Calculated properties

According to DFT-r2SCAN, cubic ordered Sr0.5Ca0.5 in Pm-3m has a DOS within ~0.2 eV of EF of 1.628 states/eV per atom, an average electron speed at the Fermi level of 3.069 10⁵ m/s and a relative energy E_rel (reference: Pmma structure) of 12.18 meV per atom.
According to WC, rhombohedral TaMoC2 (tantalum molybdenum carbide) in R-3m (pressurized to 9 GPa) has a DOS within ~0.2 eV of EF of 0.432 states/eV per atom and an average electron speed at the Fermi level of 5.851 10⁵ m/s.
According to DFT (LDA), W2PtNi in Pmmm has a DOS within ~0.2 eV of EF of 0.829 states/eV per atom and an average electron speed at the Fermi level of 3.466 10⁵ m/s.
At the DFT-PBE level, tetragonal KTi2TaO6 (potassium titanium tantalum oxide) in P4mm (at the lattice parameters of KSc2TaO6) shows a DOS within ~0.2 eV of EF of 0.214 states/eV per atom and a spin polarization ratio near the Fermi energy of 66.12 %.